formula; symmetry; system; theory; remark; result
adsorbed atomic Cl on Ni/Si-terminated, (111)-oriented NiSi predosed with H to a coverage of 2.6 × 10¹⁴ atoms/cm²; -; 1.16 nm² surface supercell; rev-vdW-DF2; the layer rearranges into a higher form than its reference, and a lower one may exist; minimum bond length from adsorbed-species chlorine to surface silicon 2.10 Å
dissociation of adsorbed CH2C(CH)O into adsorbed CHC(CH)O and H on the Al/Ru-terminated RuAl(110) surface; -; -; r2SCAN+rVV10//rev-vdW-DF2; "not checked against measurements; the slab's lower magnetic state isn't used"; ΔE of reaction with adsorbates at infinite separation 0.25 eV
AsH3 adsorbed on bare Cu(100); -; coverage 0.99 per nm², intact; RPBE; -; min. d(As–Cu), adsorbate As to surface Cu 2.48 Å
elementary step Rh(1,5-cyclooctadiene)(cyclopentadienyl)* → Rh(cyclo[CCHCHCHCH])(1,5-cyclooctadiene)* + H* over Rh(100); -; cod: 1,5-cyclooctadiene; RPBE//rev-vdW-DF2; "this method puts whole depositions too far uphill; an adsorbate's ring lies on the surface, and has nearly left its metal"; ΔE of reaction with adsorbates at infinite separation -1.06 eV
8-formula-unit perovskite BaTiO3 cell containing 1 In and 1 Ta in place of Ti atoms; -; lowest-energy config. found, stress = 0, SG Cm, pseudocubic a ≤ b ≤ c; PBEsol; not checked against measurements; "cell length a 4.013 Å; unit cell parameter b 4.013 Å; lattice parameter c 4.078 Å; formula-unit volume 65.66 Å³; mean interoctahedral B–X–B bond angle 173.2 degrees; maximum deviation of the cell angles from 90° 0.2 degrees"
α-cristobalite SiO2(101) with a single-silanol density of 4.9 nm⁻²; -; "band of the Si-O stretch of OH bonded to Si (mixed with the wag of SiH2 bonded to N and O; the lower in wavenumber of 2 such; 2 modes per cell) at the reacting site after the step O-SiMe3* + SiH2(NEt2)2 → O-SiH2(NEt2)* + SiMe3(NEt2) (earlier: SiMe3(NMe2) binds at O-H and loses NMe2 as HNMe2), 1.6 nm² supercell"; PBEsol; "not checked against measurements; the product may have lower forms; rough, from few k-points"; IR intensity per cell summed over both in-plane directions 330 km/mol
a shorted capacitor of polar (Pca21) ZrO2 (001) between Ti-ended TiN(111) electrodes; -; 8 cation planes thick, rock-salt TiN strained to fit the film, abrupt single-domain model, polarization counted from cubic fluorite, with 1/2 O removed and 1/2 F added for each outermost cation at its top interface, polarized away from the top interface; RPBE on r2SCAN+rVV10 geometries; "not checked against measurements; a band edge is near the Fermi level in r2SCAN+rVV10, so carriers may spill into the film"; out-of-plane electric field Ez inside the film (negative if antiparallel to P) -2.6 MV/cm
amorphous InGaO_x (In/Ga = 1/1); -; "O atom (bonded to 3 In and 1 Ga; 3.93 Å from the defect) at an O vacancy holding one H (charge -1; as H on metal; the missing O was bonded to 2 In and 1 Ga; nearest metals Ga at 1.5 Å, In at 1.8 Å, In at 2.3 Å, Ga at 3.0 Å and Ga at 3.3 Å)"; HSE06 on r2SCAN geometries; "such values missed their lab check; a learned potential made the glass; it may ionize in a larger cell; metals trap two of the electrons, and in HSE06 such forms are almost never as stable as charge +1"; ¹⁷O C_Q 3.22 MHz
amorphous indium gallium zinc oxide with an atomic ratio of In:Ga:Zn = 10:1:1; -; "In atom (with a share of the trapped electrons; neighbours O at 2.07, 2.09 and 2.20 Å; nearest metal In at 2.86 Å; 1.93 Å from the defect) at an O vacancy (charge 0; the missing O was bonded to 4 In; nearest metals In at 1.5 Å, In at 1.9 Å, In at 2.4 Å, In at 2.6 Å and In at 3.7 Å)"; LAK ΔSCF on r2SCAN geometries; "not checked against measurements; a learned potential made the glass; includes a lasting rearrangement of the glass"; In 3d binding energy relative to the average for indium in the defect-free film -0.12 eV
SiH3CH3 adsorbed on Cl-precovered (9.1 nm⁻²) Si-terminated NbSi2(10-12); -; 1.53 nm² surface supercell; rev-vdW-DF2; "this method missed its lab check on clean surfaces; the surface itself rearranges; an adsorbed state may be short-lived; the layer has a lower arrangement that the search missed; the search may have missed a lower arrangement of the layer; may include a further rebuilding of the surface; it binds differently on the clean surface"; coverage-induced change in adsorption energy from the clean surface (positive if weaker) 0.49 eV
the gas-phase protolysis MoO2(acac)2 + HN(CH3)2 → MoO2(N(CH3)2)(acac) + Hacac; -; Hacac: acetylacetone (enol), acac: acetylacetonate; ωB97X-D3(BJ); -; "reaction entropy change ΔS at 298 K and a pressure of 1 bar 23.1 J/(mol K); zero-point energy correction to the reaction enthalpy -1.3 kJ/mol"
monoclinic hafnium oxide; P2_1/c, No. 14; (Y(Hf)–Ta(Hf)) defect complex, charge -1, spin 1/2, about C1 symmetry, nucleus: O with 1 Ta at 2.03 Å and 2 Hf at 2.07 to 2.12 Å, 2.03 Å from the atom with the most spin; HSE06; -; "¹⁷O A_iso 4.06 MHz; ¹⁷O dipolar hyperfine coupling T (A∥ = a_iso + 2T) -3.33 MHz; electric quadrupole interaction constant eQV_zz/h of O-17 -1.69 MHz; ηQ 0.87; N↑ − N↓ in the atom's Voronoi cell 0.035 electrons; s-projected spin magnetization within the atom's PAW sphere -0.001 electrons"
surface-hydroxylated anatase TiO2(001) (4.7 OH_t/nm²); -; "Ga atom (in C2H6Ga; bonded to 2 C, and to 2 O of the surface) of the adsorbed product of the step O-H* + GaMe3 → O-GaMe2* + CH4, surface concentration Γ = 0.78 nm⁻²"; r2SCAN ΔSCF on r2SCAN+rVV10 geometries; "not checked against measurements; the real surface's full reconstruction is left out; the product may have lower forms"; "chemical shift of the Ga 2p3/2 binding energy referenced to Ga bonded to 3 C in trimethylgallium (TMG) vapor -0.91 eV; initial-state part of the Ga 2p3/2 shift relative to Ga bonded to 3 C in gaseous GaMe3 0.25 eV; final-state term of the Ga 2p3/2 CLS (total minus initial-state part) relative to Ga bonded to 3 C in gaseous GaMe3 -1.16 eV"
uncovered (111) face of In2O3 in its bixbyite form; -; "Cl atom (in Cl3Ti; bonded to Ti, and to In of the surface) of reacted TiCl4 (split into Cl3Ti (on In and O) and Cl (on In)), surface concentration Γ = 0.56 nm⁻²"; r2SCAN ΔSCF on r2SCAN+rVV10 geometries; "not checked against measurements; other products may be lower"; "Cl 2p3/2 core-level shift (CLS) from the line of Cl bound to Ti in gas-phase TiCl4 -2.19 eV; Cl 2p3/2 CLS in the initial-state approximation, relative to Cl bonded to Ti in isolated TiCl4 molecules -0.98 eV; electronic relaxation part of the chlorine 2p3/2 XPS shift, referenced to Cl attached to Ti in TiCl4 vapour -1.21 eV"
zinc-blende gallium arsenide; F-43m, No. 216; W(Ga), charge -1, atom: W with 4 As at 2.42 to 2.43 Å, part of the defect; r2SCAN ΔSCF; "such values missed their lab check, which had only other elements; one k-point can split like atoms by about 0.3 eV"; "W 4f binding energy minus that of interstitial tungsten in charge state 0 -0.32 eV; W 4f initial-state CLS vs. W_i (q = 0) -0.33 eV; W 4f XPS shift due to final-state effects (referenced to interstitial tungsten in the 0 charge state) 0.01 eV"
reaction SiH2I2* → SiH2I* + I* on Si-terminated tetragonal WSi2(112) precovered with 4.0 N(CH3)2 per nm²; -; 1.24 nm² surface supercell; r2SCAN+rVV10//rev-vdW-DF2; not checked against measurements; ΔE of reaction with adsorbates at infinite separation -1.06 eV
Ge at the Σ5 symmetric tilt grain boundary on the (310) plane with [001] tilt axis in fcc Ir; -; 0.94 nm² per solute atom; r2SCAN; only its sign was checked against measurements; "Δ(2γ_int) per solute atom in the Rice-Wang model, solute in the as-cleaved position (negative = embrittling) -0.61 eV; change in work of separation per unit area (solute left in its as-cleaved position) -0.10 J/m2"
•Ge≡Ge3 defect near the GeO2/Ge(001) interface; -; 0.9 Å into the Ge from interface 1, total charge 0, reaction: Ge-H + NH3 → Ge-NH2 + H2; r2SCAN; "one path at one site in one model; an end point may not be fully relaxed; not checked against measurements"; "energy of the reaction's starting structure, taking the isolated uncharged passivated site plus NH3 in vacuum as zero 0.40 eV; energy of the final state with respect to the neutral passivated site alone and a free NH3 molecule 0.63 eV"
adsorbate-free Ru(0001); -; "band of the antisymmetric W-F stretch of F bonded to Ru and W (the higher in wavenumber of 2 such; one mode per cell) at the reacting site after the step WF6 → WF5* + F*, 1.0 nm² supercell"; r2SCAN+rVV10; "such values missed their lab check in r2SCAN+rVV10; the product may have lower forms"; band position (harmonic approximation) 483 cm⁻¹
AlI3* → AlI2* + I* on the Al-terminated Al3Ti(110) surface with 3.6 CH3CH(CH3)O/nm² preadsorbed; -; 1.4 nm² surface supercell; RPBE//rev-vdW-DF2; "the layer rearranges into a higher form than its reference, and a lower one may exist; an adsorbed state may be short-lived; it may split as it lands; the saddle has no imaginary mode on a rigid slab; the reactant is unbound in this method, so this means little; the top lies below the separated reactants or products"; forward barrier Ea,fwd, referenced to the adsorbed reactant -0.16 eV
rhodium aluminide (RhAl); Pm-3m, No. 221; Bi impurity, chemical-potential range limited by precipitation of the pure elements or by vacancies forming spontaneously, without other compounds as competing phases; r2SCAN; "this method missed its lab check; this route is in doubt"; "Rh-rich equilibrium activation enthalpy of diffusion via V_Al, with its most stable site as the zero of energy 1.43 eV; Q (V_Al mechanism, equilibrium, Al-rich, from the most stable site) 3.25 eV"
F-43m AlSb containing 2.7×10²⁰ cm⁻³ of Si_Sb defects (1.56% of Sb sites); -; regular array of uncharged dopant atoms, r2SCAN+rVV10-optimized cell of the undoped host, spin-orbit effects omitted; LAK on r2SCAN geometries; the same calculation in HSE06 missed its lab check; "hole effective mass from the plasma frequency 0.411 m_e; bare plasma energy 0.948 eV"
initially bare TaN(100) in its cubic phase, after Cl-for-N substitution of 2.6 N per nm² at 3 Cl per N; -; removal of one surface atom as TaCl5(g), surface unit cell of 0.77 nm²; RPBE//r2SCAN+rVV10; "not checked against measurements; an upper bound; r2SCAN+rVV10's magnetism here may be an artefact; the starting surface has a lower form"; minimum removal energy over the sites sampled, any ligands coming from the surface 3.39 eV
(0001)-oriented α-Al2O3 with its surface hydroxylated to 15.3 bridging OH per nm²; -; "surface Al atom (bonded to 5 O; 1.4 Å below the adsorbate-free surface's top heavy atom) beside intact adsorbed NbCl5, surface concentration Γ = 0.73 nm⁻²"; HSE06 ΔSCF on r2SCAN+rVV10 geometries; "its lab check passed, but had no case like this; its calibration, in a metal, may not carry over; a bond of the surface opens"; BE(Al 2p3/2) relative to E_vac of the surface prior to adsorption (single-line experimental calibration) 77.89 eV
polar Pca2₁ Hf0.25Zr0.75O2 containing Al on 12.5% of cation sites together with compensating O-site vacancies on 3.12% of O sites; -; zero external stress, random alloy modelled by one Zr21Hf7Al4O62 SQS; r2SCAN+rVV10; "not checked against measurements; a more distorted form of the stress-free polar phase is lower"; average high-frequency dielectric constant ε∞ 4.73
Mo adatom on Ta(100); -; -; transition-state theory on PBEsol with r2SCAN+rVV10's prefactor; the same calculation in r2SCAN+rVV10 missed its lab check on barriers; "per-path rate constant for hopping in the lowest-barrier direction at 25 °C 7.9e-12 s⁻¹; per-path rate constant for hopping in the lowest-barrier direction at 100 °C 4.5e-07 s⁻¹; per-path rate constant for hopping in the lowest-barrier direction at 250 °C 0.12 s⁻¹; per-path rate constant for hopping in the lowest-barrier direction at 400 °C 120 s⁻¹"
N_O near the a-Al2O3/a-InGa3Zn2O8 interface; -; 5.2 Å from interface 1 in a-Al2O3, coordinated by 4 Al; TASK; "one site in one model; one charge is only metastable; includes a wider rearrangement of the stack; not converged with the cell's size; the same calculation in HSE06 missed its lab check"; +4/+3 trap level above the valence band edge of amorphous InGa3Zn2O8 -0.01 eV
the reactant complex of the gas-phase protolysis Ti(NH2)3Br + NH3 → Ti(NH2)4 + HBr; -; singlet; ωB97X-D3(BJ); -; "S − S(separated reactants) at 298 K and 1 bar -135.8 J/(mol K); total Hirshfeld charge of the reactant 1 fragment -0.23 e"
Mn in place of Ti paired with a vacancy of O at the head-to-tail 90° domain wall on (101) in tetragonal PbTiO3; -; charge 0, defect coordinates (0.5, 0.5, 0.5) and (0.5, 0.5, 0) referred to the non-polar parent unit cell, 1 defect / 89 Å² of wall; PBEsol on r2SCAN+rVV10 geometries; not checked against measurements; "E_bind (defect–wall, positive when attractive) 0.298 eV; abs(ΔE) between the two domains 0.017 eV"
bare C54-TiSi2(001); -; "surface Si atom (bonded to 2 Si and 3 Ti, and to N of the adsorbate; 0.1 Å below the adsorbate-free surface's top heavy atom) beside intact adsorbed NH, coverage 0.64 per nm²"; r2SCAN+rVV10; "the thin slab distorts; the surface is metastable, as it has a lower form"; "d_min(Si–Si) 2.43 Å; maximum Si–Si bond length 2.45 Å; smallest bond length d(Si–Ti) 2.54 Å; longest Si–Ti bond length 2.65 Å; silicon–nitrogen bond distance to the adsorbate 1.84 Å"
gaseous MnCp(CO)2(PF3); -; name: dicarbonyl(cyclopentadienyl)(trifluorophosphine)manganese; G0W0@ωB97X-D3(BJ)//ωB97X-D3(BJ); not checked against measurements; "negative of the energy of occupied level 19 relative to vacuum, counted from the highest, degenerate levels grouped 18.9 eV; negative of the energy of occupied level 20 relative to vacuum, counted from the highest, degenerate levels grouped 18.9 eV; negative of the energy of occupied level 21 relative to vacuum, counted from the highest, degenerate levels grouped 19.0 eV; negative of the energy of occupied level 22 relative to vacuum, counted from the highest, degenerate levels grouped 22.3 eV; negative of the energy of occupied level 23 relative to vacuum, counted from the highest, degenerate levels grouped 23.2 eV; negative of the energy of occupied level 24 relative to vacuum, counted from the highest, degenerate levels grouped 27.7 eV"
diffusion of the pair of substitutional W and a vacancy on Ni sites along the Σ5 (310)[001] symmetric tilt grain boundary in CsCl-type NiAl; -; -; RPBE; not checked against measurements; energy change on moving the defect from bulk NiAl to the boundary (negative if energetically favourable) -1.03 eV